Task: estimate the r2SCAN result for U2Co3Al (P6_3/mmc).
Answer: states at Fermi level with spin-orbit coupling 1.06 per eV per atom

Q: What does r2SCAN give for Mg2Pt3Al2 (R-3m)?
A: The states at Fermi level with spin-orbit coupling is 0.22 per eV per atom and the cohesive energy with spin-orbit coupling is 4.69 eV/atom.

Q: What does r2SCAN give for NiRhSn (P4/nmm)?
A: The states at Fermi level with spin-orbit coupling is 0.76 per eV per atom.

Task: estimate the r2SCAN+rVV10 result for BaAuBi2 (Cmcm).
Answer: states at Fermi level with spin-orbit coupling 0.40 per eV per atom